Computed values

hydroxylated monoclinic HfO2(-111) with 2.3×10¹⁴ terminal and 2.3×10¹⁴ bridging OH/cm², etch step *Hf + *OH + HF(g) + HF(g) → *Hf-F + HF(g) + H2O(g) (HF turning OH into H2O, with a second HF as the proton's relay), 1.31 nm² cell by RPBE//r2SCAN+rVV10 (remark: not checked against measurements) -> energy of reaction between the separated reactants and the separated products -0.42 eV, minimum ΔE_rxn over the sites sampled (separated reactants → separated products) -0.71 eV, reaction energy from the separated reactants to the adsorbed products, before desorption -1.51 eV
reaction SiH3CH3* → SiH2CH3* + H* on Si-terminated tetragonal MoSi2(112) precovered with 1.8 C6H6 per nm², 1.65 nm² cell by optB88-vdW//rev-vdW-DF2 (remark: not checked against measurements; an adsorbed state may be short-lived) -> reaction energy E_rxn, non-interacting separate adsorbates -0.63 eV
H-passivated InN(000-1), except at the reaction site, reaction C2H5* + H* → C2H6(g) (recombinative desorption) at two neighbouring top atoms (N-C2H5 and N-H), H on three top atoms in four, 1.30 nm² cell by rev-vdW-DF2//r2SCAN+rVV10 (remark: not checked against measurements) -> E_rxn to fully separated products 3.85 eV
amorphous SnO2, reaction Sn-O + HBr → Sn-Br + H-O of one molecule with one Sn-O bond, at one 2.17 Å bond picked as typical, with the attacked Sn bonded to 6 O, and the leaving O to 3 Sn at angles of 101° and 106° to the bond by r2SCAN+rVV10 (remark: this method missed its lab check on reaction energies; a learned potential made the glass; other bonds change too; the search is unsure in glasses with a metal; the molecule falls apart with no barrier) -> energy change on reaction, starting from the free gas and the gas-free glass (negative when favoured) 1.42 eV
step HI* + F* → HF* + I* on Mo(110) with a preadsorbed F coverage of 10.7 nm⁻², 1.12 nm² cell by optB88-vdW//rev-vdW-DF2 (remark: not checked against measurements; an adsorbed state may be short-lived; the layer rearranges into a higher form than its reference, and a lower one may exist; the layer has a lower arrangement that the search missed) -> reaction energy E_rxn, non-interacting separate adsorbates -0.94 eV
the reaction SiF2I* → SiF2* + I* on Si-terminated Mo5Si3(110) by optB88-vdW//rev-vdW-DF2 (remark: not checked against measurements) -> reaction energy E_rxn, non-interacting separate adsorbates -1.02 eV
AlCl2F* → AlCl2* + F* on the Al-terminated D0₂₃ ZrAl3(110) surface by RPBE//rev-vdW-DF2 (remark: this method puts whole depositions too far uphill) -> reaction energy E_rxn, non-interacting separate adsorbates 0.21 eV
splitting of surface-bound SiH3Cl into adsorbed SiH3 and one chlorine adatom on the silicon-terminated (110) face of Mo3Si precovered with 17.7 fluorine atoms per square nanometer, 1.35 nm² cell by r2SCAN+rVV10//rev-vdW-DF2 (remark: not checked against measurements; the surface itself rearranges; the layer rearranges into a higher form than its reference, and a lower one may exist) -> reaction energy E_rxn, non-interacting separate adsorbates 2.56 eV
silicon oxycarbide (amorphous, 9 at% C, 0 at% H, model formula Si42C10O64), reaction Si-O + CH3OH → Si-OCH3 + H-O of one molecule with one Si-O bond, at one 1.68 Å bond picked for a low product, with the attacked Si bonded to 3 O and 1 C, and the leaving O to 2 Si at an angle of 125° to the bond by r2SCAN+rVV10 (remark: this method missed its lab check on reaction energies; the glass is a bond-switching model) -> energy change on reaction, starting from the free gas and the gas-free glass (negative when favoured) -1.79 eV
the reaction Pt(MeCp)(CH3)3* → Pt(cyclo[C(CH2)CHCHCHCH])(CH3)3* + H* on Pt(111) by r2SCAN+rVV10//rev-vdW-DF2 (remark: this method puts whole depositions too far uphill; an adsorbate's ring lies on the surface, and has nearly left its metal) -> reaction energy E_rxn, non-interacting separate adsorbates -1.67 eV
the reaction cyclo[CCH2CHCHCCHCHCH]* + O* → cyclo[CCHCHCHCCHCHCH]* + OH* on Rh(100) by RPBE//rev-vdW-DF2 (remark: not checked against measurements) -> reaction energy E_rxn, non-interacting separate adsorbates -0.23 eV
the reaction AlH2(CH3)* → AlH2* + CH3* on Al/Cu-terminated η2-CuAl(001) (axes b < c < a) by r2SCAN+rVV10//rev-vdW-DF2 (remark: this method puts whole depositions too far uphill) -> reaction energy E_rxn, non-interacting separate adsorbates 0.24 eV
reaction H2* → 2 H* on Al-terminated Al3Ti(110) precovered with 3.6 N(CH3)2 per nm², 1.4 nm² cell by RPBE//rev-vdW-DF2 (remark: not checked against measurements) -> reaction energy E_rxn, non-interacting separate adsorbates -0.43 eV
reaction Cu(dmap)2* + H* → Cu(dmap)* + Hdmap* on Al/Cu-terminated θ-CuAl2(101), Hdmap: 1-dimethylamino-2-propanol, dmap: 1-dimethylamino-2-propoxide by r2SCAN+rVV10//rev-vdW-DF2 (remark: this method puts whole depositions too far uphill; a bond is so stretched that an adsorbate may be little more than its pieces) -> reaction energy E_rxn, non-interacting separate adsorbates -0.58 eV
clean GaAs(001)-c(4×4)β, reaction NH3(g) → NH2* + H* (dissociative adsorption) at the two atoms of one dimer (bare As and bare As), the dimer is the middle one of its block, 1.28 nm² cell by RPBE//r2SCAN+rVV10 (remark: not checked against measurements; other bonds change too) -> reaction energy from separated reactants to product 1.94 eV
CH3CH2I(a) → CH2CH2I(a) + H(a) on the Ru(0001) surface with a preadsorbed oxygen density of 9.8 atoms/nm², 1.02 nm² cell by optB88-vdW//rev-vdW-DF2 (remark: not checked against measurements) -> reaction energy E_rxn, non-interacting separate adsorbates 0.83 eV